DFT (r2SCAN) gives Mg2Rh (I4/mmm) a R at λ = 450 nm of 41 %, a R at λ = 550 nm of 58 %, a R at λ = 633 nm of 59 % and a R at λ = 650 nm of 60 %. DFT (r2SCAN) predicts that Pd3Zn3Al (R-3m) has a R at λ = 450 nm of 49 %, a R at λ = 550 nm of 75 %, a R at λ = 633 nm of 80 % and a R at λ = 650 nm of 80 %. DFT (r2SCAN) predicts that MgPt2Au (I4/mmm) has a R at λ = 450 nm of 52 %, a R at λ = 550 nm of 56 %, a R at λ = 633 nm of 61 % and a R at λ = 650 nm of 62 %. DFT (r2SCAN) gives TiPt3Al (C2/c) a R at λ = 450 nm of 50 %, a R at λ = 550 nm of 51 %, a R at λ = 633 nm of 57 % and a R at λ = 650 nm of 57 %. DFT (r2SCAN) gives Mg6NiIn3 (Pnnm) a R at λ = 450 nm of 76 %, a R at λ = 550 nm of 76 %, a R at λ = 633 nm of 75 % and a R at λ = 650 nm of 75 %. DFT (r2SCAN) gives SrPt2InSn (P2_1/m) a R at λ = 450 nm of 54 %, a R at λ = 550 nm of 65 %, a R at λ = 633 nm of 67 % and a R at λ = 650 nm of 67 %. DFT (r2SCAN) predicts that Ag2ZnGa6 (C2/m) has a R at λ = 450 nm of 81 %, a R at λ = 550 nm of 79 %, a R at λ = 633 nm of 80 % and a R at λ = 650 nm of 80 %. DFT (r2SCAN) gives antiperovskite Sc3InN a R at λ = 450 nm of 53 %, a R at λ = 550 nm of 45 %, a R at λ = 633 nm of 53 % and a R at λ = 650 nm of 55 %. DFT (r2SCAN) gives LaNi3Au2 (P6/mmm) a R at λ = 450 nm of 52 %, a R at λ = 550 nm of 57 %, a R at λ = 633 nm of 58 % and a R at λ = 650 nm of 58 %. r²SCAN+U gives Sr4MgFe3O12 (Im-3m) a R at λ = 450 nm of 43 %, a R at λ = 550 nm of 27 %, a R at λ = 633 nm of 21 % and a R at λ = 650 nm of 20 %. DFT (r2SCAN) gives Ba3Pd8In (R3m) a R at λ = 450 nm of 49 %, a R at λ = 550 nm of 54 %, a R at λ = 633 nm of 56 % and a R at λ = 650 nm of 57 %. DFT (r2SCAN) gives SmRhBi (Pnma) a R at λ = 450 nm of 43 %, a R at λ = 550 nm of 43 %, a R at λ = 633 nm of 43 % and a R at λ = 650 nm of 43 %. DFT (r2SCAN) gives CaY5Se6 (C2/m) a R at λ = 450 nm of 8 %, a R at λ = 550 nm of 46 %, a R at λ = 633 nm of 73 % and a R at λ = 650 nm of 76 %. DFT (r2SCAN) gives Y2Au (Pnma) a R at λ = 450 nm of 42 %, a R at λ = 550 nm of 51 %, a R at λ = 633 nm of 53 % and a R at λ = 650 nm of 53 %. DFT (r2SCAN) predicts that LaPtZn2Ga (Imm2) has a R at λ = 450 nm of 49 %, a R at λ = 550 nm of 56 %, a R at λ = 633 nm of 62 % and a R at λ = 650 nm of 65 %. DFT (r2SCAN) predicts that RuPd2Al3 (P4/mmm) has a R at λ = 450 nm of 37 %, a R at λ = 550 nm of 53 %, a R at λ = 633 nm of 57 % and a R at λ = 650 nm of 56 %. DFT (r2SCAN) predicts that Hf2ZrN (Pnna) has a R at λ = 450 nm of 49 %, a R at λ = 550 nm of 49 %, a R at λ = 633 nm of 51 % and a R at λ = 650 nm of 52 %. DFT (r2SCAN) predicts that Hf2SbAs (R3m) has a R at λ = 450 nm of 50 %, a R at λ = 550 nm of 50 %, a R at λ = 633 nm of 49 % and a R at λ = 650 nm of 49 %. DFT (r2SCAN) gives Ba2AgAu4In3 (P-4m2) a R at λ = 450 nm of 61 %, a R at λ = 550 nm of 66 %, a R at λ = 633 nm of 65 % and a R at λ = 650 nm of 66 %. DFT (r2SCAN) predicts that YPt5Al (P4/mmm) has a R at λ = 450 nm of 63 %, a R at λ = 550 nm of 56 %, a R at λ = 633 nm of 53 % and a R at λ = 650 nm of 54 %. DFT (r2SCAN) predicts that ZrRh4Zn2Ga (P4/mmm) has a R at λ = 450 nm of 51 %, a R at λ = 550 nm of 53 %, a R at λ = 633 nm of 48 % and a R at λ = 650 nm of 48 %. DFT (r2SCAN) predicts that ZrZnInGa (Pmmm) has a R at λ = 450 nm of 60 %, a R at λ = 550 nm of 59 %, a R at λ = 633 nm of 56 % and a R at λ = 650 nm of 54 %. DFT (r2SCAN) predicts that Ir5Ga3 (Cmmm) has a R at λ = 450 nm of 53 %, a R at λ = 550 nm of 54 %, a R at λ = 633 nm of 55 % and a R at λ = 650 nm of 56 %. DFT (r2SCAN) predicts that YScAgAu (P4mm) has a R at λ = 450 nm of 29 %, a R at λ = 550 nm of 42 %, a R at λ = 633 nm of 53 % and a R at λ = 650 nm of 54 %. DFT (r2SCAN) gives LaMgZn4 (P6/mmm) a R at λ = 450 nm of 60 %, a R at λ = 550 nm of 55 %, a R at λ = 633 nm of 54 % and a R at λ = 650 nm of 53 %. DFT (r2SCAN) predicts that La4AuAl3 (P4/mmm) has a R at λ = 450 nm of 65 %, a R at λ = 550 nm of 60 %, a R at λ = 633 nm of 63 % and a R at λ = 650 nm of 63 %. r²SCAN+rVV10 predicts that Y8AsTe4S3 (R-3m) has a R at λ = 450 nm of 24 %, a R at λ = 550 nm of 36 %, a R at λ = 633 nm of 43 % and a R at λ = 650 nm of 43 %. r²SCAN+rVV10 gives CaZnSb2 (I4/mmm) a R at λ = 450 nm of 48 %, a R at λ = 550 nm of 36 %, a R at λ = 633 nm of 30 % and a R at λ = 650 nm of 28 %. DFT (r2SCAN) predicts that Mg3IrPd2In3 (P-62m) has a R at λ = 450 nm of 49 %, a R at λ = 550 nm of 57 %, a R at λ = 633 nm of 67 % and a R at λ = 650 nm of 69 %. DFT (r2SCAN) predicts that Ni5Pt4Au (P4/mmm) has a R at λ = 450 nm of 62 %, a R at λ = 550 nm of 67 %, a R at λ = 633 nm of 71 % and a R at λ = 650 nm of 72 %. DFT (r2SCAN) predicts that CaGaAl (P4/nmm) has a R at λ = 450 nm of 63 %, a R at λ = 550 nm of 59 %, a R at λ = 633 nm of 57 % and a R at λ = 650 nm of 57 %. DFT (r2SCAN) predicts that HfNb2As (Cmcm) has a R at λ = 450 nm of 49 %, a R at λ = 550 nm of 51 %, a R at λ = 633 nm of 51 % and a R at λ = 650 nm of 52 %.